Computed values

Crystal & Symmetry & System & Method & Result & expt. \\
\hline
Y3Co6Sn5 & Immm & - & r²SCAN & mass per unit volume 7.74 g/cm3; energy relative to competing phases 62 meV atom⁻¹; atomisation energy per atom 4.41 eV per atom; density of states at the Fermi level 0.63 per eV per atom & - \\
Ba1 Bi2 Li2 & I4/mmm & - & r²SCAN & mass per unit volume 6.65 g/cm3; energy relative to competing phases -19 meV atom⁻¹; atomisation energy per atom 2.78 eV per atom; density of states at the Fermi level 0.37 per eV per atom & - \\
F1 N1 O4 Si3 & Cm & - & r²SCAN & mass per unit volume 2.55 g/cm3; energy relative to competing phases 20 meV atom⁻¹; atomisation energy per atom 6.17 eV per atom & - \\
S6 Ta2 Ti1 & P$\bar{3}$1m & - & r²SCAN+rVV10 & mass per unit volume 5.72 g/cm3; energy relative to competing phases 7 meV atom⁻¹; atomisation energy per atom 5.76 eV per atom; density of states at the Fermi level 0.42 per eV per atom & - \\
BaBr2O4 & C2/m & - & r²SCAN & mass per unit volume 4.66 g/cm3; energy relative to competing phases 276 meV atom⁻¹; atomisation energy per atom 3.13 eV per atom & - \\
Y5Ac4Rh3Au3 & R3 & - & r²SCAN & mass per unit volume 8.88 g/cm3; energy relative to competing phases 69 meV atom⁻¹; atomisation energy per atom 4.78 eV per atom; density of states at the Fermi level 0.95 per eV per atom & - \\
BaPdP & P63/mmc & - & r²SCAN & mass per unit volume 6.23 g/cm3; energy relative to competing phases 33 meV atom⁻¹; atomisation energy per atom 4.25 eV per atom; density of states at the Fermi level 0.50 per eV per atom & - \\
As1 Cd1 Sb8 & R3m & - & r²SCAN+rVV10 & mass per unit volume 6.73 g/cm3; energy relative to competing phases 74 meV atom⁻¹; atomisation energy per atom 2.63 eV per atom; density of states at the Fermi level 0.28 per eV per atom & - \\
Nd2 Sb1 Te3 & P4mm & - & r²SCAN+rVV10 & mass per unit volume 7.28 g/cm3; energy relative to competing phases -4 meV atom⁻¹; density of states at the Fermi level 0.14 per eV per atom & - \\
Br1 Ge2 La2 & R$\bar{3}$m & - & r²SCAN+rVV10 & mass per unit volume 6.22 g/cm3; energy relative to competing phases 176 meV atom⁻¹; atomisation energy per atom 4.78 eV per atom; density of states at the Fermi level 0.38 per eV per atom & - \\
As2 Na2 Sn1 & Cmc2$_1$ & - & r²SCAN+rVV10 & mass per unit volume 4.21 g/cm3; atomisation energy per atom 2.79 eV per atom & - \\
F3 Mg1 Na1 & R3c & - & r²SCAN & mass per unit volume 3.05 g/cm3; energy relative to competing phases 11 meV atom⁻¹; atomisation energy per atom 4.59 eV per atom & F3 Mg1 Na1 (neighborite, Pnma): density = 3.03 g/cm³ \\
B1 N3 Zr4 & Pm$\bar{3}$m & - & r²SCAN & mass per unit volume 6.87 g/cm3; atomisation energy per atom 7.08 eV per atom; density of states at the Fermi level 0.297 per eV per atom & - \\
AsPS3 & P1 & - & r²SCAN+D4 & mass per unit volume 2.80 g/cm3; energy relative to competing phases 51 meV atom⁻¹ & - \\
Ag1 Br2 Li1 & I$\bar{4}$2d & - & r²SCAN+rVV10 & mass per unit volume 4.27 g/cm3; energy relative to competing phases 45 meV atom⁻¹ & - \\
Cs2 O7 Tl2 V2 & P$\bar{3}$m1 & - & r²SCAN & mass per unit volume 5.56 g/cm3; energy relative to competing phases -29 meV atom⁻¹; atomisation energy per atom 4.88 eV per atom & - \\
Ac3 Ir1 & Pnma & - & r²SCAN & mass per unit volume 9.98 g/cm3; energy relative to competing phases 19 meV atom⁻¹; atomisation energy per atom 4.91 eV per atom; density of states at the Fermi level 0.94 per eV per atom & - \\
Cl1 Lu1 O1 & R$\bar{3}$m & - & r²SCAN & mass per unit volume 6.65 g/cm3; energy relative to competing phases -94 meV atom⁻¹; atomisation energy per atom 6.21 eV per atom & - \\
rock-salt TaC & Fm-3m & - & r²SCAN & mass per unit volume 14.40 g/cm3; density of states at the Fermi level 0.30 per eV per atom & density = 14.65 g/cm³ (NaCl type, X-ray) \\
Ca1 H1 I1 Se1 & Ima2 & - & r²SCAN+rVV10 & mass per unit volume 3.56 g/cm3; atomisation energy per atom 3.42 eV per atom & - \\
Tl2Po2O5 & I-4m2 & - & r²SCAN+rVV10 & mass per unit volume 8.65 g/cm3; energy relative to competing phases 139 meV atom⁻¹; atomisation energy per atom 3.52 eV per atom & - \\
Rb4K3NaO4 & P-43m & - & r²SCAN & mass per unit volume 3.35 g/cm3; energy relative to competing phases 43 meV atom⁻¹; atomisation energy per atom 2.59 eV per atom & - \\
Ba1 H3 Ni1 & Pm$\bar{3}$m & - & r²SCAN & mass per unit volume 5.87 g/cm3; energy relative to competing phases 98 meV atom⁻¹; atomisation energy per atom 3.10 eV per atom; density of states at the Fermi level 0.33 per eV per atom & - \\
O6 Pd1 V2 & P2/m & - & r²SCAN & mass per unit volume 3.64 g/cm3; energy relative to competing phases 52 meV atom⁻¹; atomisation energy per atom 5.39 eV per atom & - \\
Co3 Ge1 Mn1 Ti1 & P3m1 & - & r²SCAN & mass per unit volume 8.07 g/cm3; atomisation energy per atom 4.71 eV per atom; density of states at the Fermi level 0.25 per eV per atom & - \\
CsKHfCl6 & F-43m & - & r²SCAN & mass per unit volume 3.44 g/cm3; energy relative to competing phases 12 meV atom⁻¹; atomisation energy per atom 4.04 eV per atom & - \\
Br1 In1 & Cmcm & - & r²SCAN & mass per unit volume 4.97 g/cm3; energy relative to competing phases -25 meV atom⁻¹; atomisation energy per atom 2.63 eV per atom & density = 4.96 g/cm³ (orthorhombic, 298 K) \\
As4 S3 Te3 & Pc & - & r²SCAN+rVV10 & mass per unit volume 4.77 g/cm3; energy relative to competing phases 16 meV atom⁻¹; atomisation energy per atom 2.98 eV per atom & - \\
Na1 P1 Zn1 & P$\bar{6}$m2 & - & r²SCAN & mass per unit volume 3.20 g/cm3; energy relative to competing phases 34 meV atom⁻¹ & - \\
In1 Po1 Tl1 & P3m1 & - & r²SCAN+rVV10 & mass per unit volume 8.61 g/cm3; energy relative to competing phases 49 meV atom⁻¹; atomisation energy per atom 2.67 eV per atom; density of states at the Fermi level 0.08 per eV per atom & - \\
CsBiSe2 & C2/c & - & GGA-PBE & mass per unit volume 4.68 g/cm3; energy relative to competing phases 26 meV atom⁻¹; atomisation energy per atom 2.88 eV per atom & - \\
Au1 Rb2 Tl1 & I4/mmm & no spin & r²SCAN & mass per unit volume 6.29 g/cm3; atomisation energy per atom 1.74 eV per atom; density of states at the Fermi level 1.194 per eV per atom & - \\